crystal  system  method  remark  trap energy ET − EV for the +3/+1 transition, with respect to the Al₀.₂₅Ga₀.₇₅N valence band [eV]  trap energy ET − EV for the +2/+1 transition, with respect to the Al₀.₂₅Ga₀.₇₅N valence band [eV]
an N vacancy near the interface of Si3N4 on the polar faces of Al0.25Ga0.75N  1.2 Å into the amorphous Si3N4 from interface 1, the metal face, (0001), of Al0.25Ga0.75N against Si3N4  TASK  one site in one model; one charge is only metastable; the glass itself may hold the carrier; the same calculation in HSE06 missed its lab check  0.48  0.15